wurtzite-derived Mg2SbN3 (space group #36) by r2SCAN → density 4.35 g cm⁻³, E_coh 3.92 eV atom⁻¹
Gd11Ni4In9 (space group #65) by r2SCAN → density 8.59 g cm⁻³, energy relative to competing phases -5 meV/atom, E_coh 4.09 eV atom⁻¹, DOS(EF) 0.45 per eV per atom
A15 Mo3Sn by r2SCAN+rVV10 → density 10.30 g cm⁻³, energy relative to competing phases 28 meV/atom, E_coh 5.34 eV atom⁻¹, DOS(EF) 0.55 per eV per atom
AgCu4Hg8Ga3S16 (space group #82) by r2SCAN → density 6.28 g cm⁻³, energy relative to competing phases 43 meV/atom, E_coh 2.81 eV atom⁻¹, DOS(EF) 0.30 per eV per atom
alpha-gallia by PBEsol → density 6.41 g cm⁻³, energy relative to competing phases 7 meV/atom; vs observed: density = 6.44 g/cm³ (α, X-ray density)
CaGa2P2 (space group #194) by r2SCAN → density 3.83 g cm⁻³, energy relative to competing phases -34 meV/atom, E_coh 3.72 eV atom⁻¹; vs observed: density = 3.853 g/cm³ (hexagonal, single crystal, 200 K, X-ray density)
Nb5Sb4 (space group #87) by r2SCAN+rVV10 → density 8.29 g cm⁻³, energy relative to competing phases -15 meV/atom, E_coh 5.39 eV atom⁻¹, DOS(EF) 0.45 per eV per atom; vs observed: density = 8.17 g/cm³
CuAl2-type chromium diantimonide (space group #140), no spin by r2SCAN → density 8.54 g cm⁻³, E_coh 2.48 eV atom⁻¹, DOS(EF) 1.007 per eV per atom; vs observed: CrSb2 (loellingite, Pnnm): density = 7.25 g/cm³ (80 K)
CrZr24W7N48 (space group Cm) by r2SCAN → density 7.01 g cm⁻³, E_coh 6.73 eV atom⁻¹
SrRuB (space group #129) by r2SCAN+rVV10 → density 4.69 g cm⁻³, energy relative to competing phases 4 meV/atom, E_coh 5.29 eV atom⁻¹
Rb2PtC2 (space group #164) by r2SCAN+rVV10 → density 5.05 g cm⁻³, energy relative to competing phases -34 meV/atom, E_coh 4.77 eV atom⁻¹
Ta2Te3 (space group #12) by optB86b-vdW → density 9.44 g cm⁻³, energy relative to competing phases -11 meV/atom, DOS(EF) 0.48 per eV per atom